Computed values

At the HSE06 level, Cu2AlBS4 (I-4) shows a magnetic moment of 0.00 μB/atom.

At the r²SCAN+U level, Zn2FeWO6 (#1) shows a magnetic moment of 0.00 μB/atom.